Simulation summary

1. InGaO$_{3}$ in R-3: r²SCAN average linear thermal expansion coefficient at 100 K 2.3 ppm/°C, average linear thermal expansion coefficient at 200 K 5.2 ppm/°C, average linear thermal expansion coefficient at 300 K 6.8 ppm/°C, average linear thermal expansion coefficient at 400 K 7.6 ppm/°C, average linear thermal expansion coefficient at 500 K 8.1 ppm/°C, average linear thermal expansion coefficient at 700 K 8.5 ppm/°C
2. AgAuP$_{3}$ in C2/m: r²SCAN (remark: By 300 K the gap moves by over half of itself, which is too much for a theory of second order) constant-volume temperature coefficient of the bandgap at 300 K 0.27 meV/K, zero-point vibrational correction to the bandgap without lattice expansion -7 meV, electron-phonon renormalization of the band gap at 300 K (fixed lattice) 68 meV
3. RbTmO$_{2}$ in R-3m, 600 K: r²SCAN frequency at 50% cumulative lattice thermal conductivity 84 1/cm, frequency at 90% cumulative lattice thermal conductivity 164 1/cm
4. KScSeS in R3m, 300 K: r²SCAN third-order force as a percentage of the second-order force for classical thermal displacements 19, percent of heat-carrying phonon scattering due to four-phonon processes 8, Wigner coherence term as a percentage of total κ$_{L}$ 2
5. Ca$_{6}$N$_{2}$Se$_{3}$ in R-3c: r²SCAN effective LO phonon energy ħω_LO 41 meV
6. SrCa$_{8}$As$_{6}$ in R-3, 300 K: r2SCAN+rVV10 lattice thermal conductivity κ$_{L}$ 2.1 W/(m·K), isotopically pure lattice thermal conductivity 2.1 W/(m·K), κ$_{ph}$ with boundary scattering for 100 nm grains 1.6 W/(m·K), phononic thermal diffusivity 1.5 mm²/s, C$_{V}$ 1.37 MJ/(m³ K), mode-heat-capacity-weighted average anharmonic linewidth as a percentage of frequency 2.6
7. VW4Si10 in I4/mmm: r²SCAN room-temperature resistivity 22.0 uOhm cm
8. MoTe2O7 in P21/c, at 300 K: r²SCAN frequency ω at which the normalized cumulative κ$_{L}$ of 100 nm grains reaches 50% 46 1/cm, frequency ω at which the normalized cumulative κ$_{L}$ of 100 nm grains reaches 90% 298 1/cm